{"formula": "HfPuBa2N4", "sg": "P4mm", "xc": "r2SCAN", "net spin moment [μ_B/atom]": 0.50}
{"formula": "USc2Tl2Se6", "sg": "C2/m", "xc": "r2SCAN+rVV10", "mean atomic volume [A^3/atom]": 28.8}
{"formula": "Pt2PdCuO6", "sg": "Cmmm", "xc": "r2SCAN", "remark": "elastically unstable", "mass per unit volume [g/cm^3]": 9.81}
{"formula": "VPd5Pt6", "sg": "Cmmm", "xc": "r2SCAN", "imaginary part of the dielectric constant due to interband transitions at 0.5 eV": 153, "imaginary part of the dielectric constant due to interband transitions at 0.75 eV": 108, "imaginary part of the dielectric constant due to interband transitions at 1 eV": 92, "imaginary part of the dielectric constant due to interband transitions at 1.25 eV": 59, "imaginary part of the dielectric constant due to interband transitions at 1.5 eV": 45, "imaginary part of the dielectric constant due to interband transitions at 2 eV": 27}
{"formula": "Hf2ON2", "sg": "P1", "xc": "r2SCAN", "energy offset between the first and second valence bands [eV]": 0.13}
{"formula": "Au4SrBa4", "sg": "C2/m", "xc": "r2SCAN", "mean atomic volume [A^3/atom]": 40.0}
{"formula": "NpPmO4", "sg": "P4/mbm", "xc": "r2SCAN", "electron effective mass m* [mₑ]": 4.00}
{"formula": "RuTi4Hf", "sg": "C2/m", "xc": "r2SCAN", "electronic density of states N(EF) with SO coupling [per eV per atom]": 0.79, "cohesive energy with SOC [eV/atom]": 5.40}
{"formula": "CuCoLa3", "sg": "P-1", "xc": "r2SCAN", "Cu 3d orbital occupancy per atom": 9.7, "mean energy of the filled copper 3d states measured from the Fermi level [eV]": -3.31}
{"formula": "Zr5P2S4", "sg": "R-3m", "xc": "r2SCAN+rVV10", "imaginary part of the dielectric constant due to interband transitions at 0.5 eV": 59, "imaginary part of the dielectric constant due to interband transitions at 0.75 eV": 29, "imaginary part of the dielectric constant due to interband transitions at 1 eV": 22, "imaginary part of the dielectric constant due to interband transitions at 1.25 eV": 28, "imaginary part of the dielectric constant due to interband transitions at 1.5 eV": 30, "imaginary part of the dielectric constant due to interband transitions at 2 eV": 21}
{"formula": "yttrium pentaphosphide", "sg": "P21/m", "xc": "r2SCAN", "elastic constant C11 [GPa]": 113, "elastic constant C12 [GPa]": 38.1, "elastic constant C13 [GPa]": 34.7, "elastic constant C22 [GPa]": 177, "elastic constant C23 [GPa]": 35.8, "elastic constant C33 [GPa]": 147}
{"formula": "TlCs2F5", "sg": "C2/m", "xc": "r2SCAN", "mean Bader atomic volume of cesium [Å3]": 34.3, "mean Bader atomic volume of thallium [Å3]": 15.1, "mean Bader atomic volume of fluorine [Å3]": 16.5}